{"compound": "tetragonal RuKCs2OF5", "space_group": "No. 107", "method": "r2SCAN", "formation energy [eV per atom]": -2.53}
{"compound": "triclinic C32H36N2O4S2", "space_group": "No. 2", "method": "r²SCAN+rVV10", "electron mass (at 17° from a) [m_e]": 1.4, "electron mass (at 7° from b) [m_e]": 6.4}